Compound  Space group  Case  Theory  Remark  Result  experimental value
BaSrCuO3 (barium strontium copper oxide)  Pmmn  (100) surface, 7.4 Å film  HSE06 hybrid DFT  doubtful: this k-mesh is coarse for a metal  workfunction 2.32 eV  -
In2SbCl  P-6m2  two-dimensional (2D) nanosheet, 2 layers  rev-vdW-DF2  -  avg. NN distance rNN 2.823 Å; geometric thickness (center to center of the outermost atoms) 10.27 Å; average interlayer distance d 6.551 Å  -
intermetallic TiRuAgAl  F-43m  -  DFT (PBE)  -  cell parameter a 6.261 Å; density ρ 7.682 g/cm3; avg. NN distance rNN 2.711 Å; shortest nearest-neighbor distance 2.711 Å  -
GaAlP2 (gallium aluminum phosphide)  Pmc21  (010) surface, 20.0 Å film  revPBE+D3(BJ)  -  electron affinity 3.67 eV  -
TiAlO3 (titanium aluminum oxide)  R3c  -  DFT-LDA  -  net spin moment 0.20 Bohr magnetons per atom  -
In2BrI  Amm2  -  DFT-LDA  -  compression modulus 25 GPa  -
Ga6P3As2Sb  P3m1  iron atom occupying a gallium lattice site (Fe_Ga) (next to 3 As and 1 P), 5.56% Fe  WC  doubtful: the moment doesn't fit the electron count, so bands are partly filled on this k-mesh  net spin magnetization integrated over the cell 4.052 Bohr magnetons; maximum site-projected spin moment 2.913 Bohr magnetons  -
delta-GaSe  -  two-dimensional (2D) nanosheet, 2 layers  DFT-LDA  -  electron affinity 4.39 eV  GaSe (phase not stated): electron affinity = 3.35 eV